heavily lead-doped 3C-SiC (F-43m, doping concentration 1.5×10²¹ cm⁻³, 3.12% C-site substitution), periodic array of neutral dopants, at the undoped r2SCAN lattice, no spin-orbit coupling by r²SCAN (remark: not checked against measurements; the valence band edge is ill-defined) -> calculated mean energy of the lowest impurity band in the gap (above the valence band edge) 0.66 eV, calculated bottom of the lowest impurity band in the gap (above the valence band edge) 0.49 eV, calculated top of the lowest impurity band in the gap (above the valence band edge) 1.21 eV, filling of the lowest impurity band in the gap 100 %, share on Pb of the lowest impurity band in the gap 32 %, share on Pb's neighbors of the lowest impurity band in the gap 22 %